At the MEAM (force field) level, the (100) surface of PdNi2 in Immm (6.5 Å film) shows a surface energy per unit area of 1.82 J m⁻².